Calculated properties

| compound | symmetry | system | theory | approximate percentage of the projected density of states at E_F on Sc atoms [%] | approximate percentage of the projected density of states at E_F on Al atoms [%] |
|---|---|---|---|---|---|
| Al2Sc | Fd-3m | randomly placed Sc atoms on Al sites, 5.9 per 100 lattice sites, or 9% of the Al sites | r2SCAN on PBEsol geometries | 91 | 9 |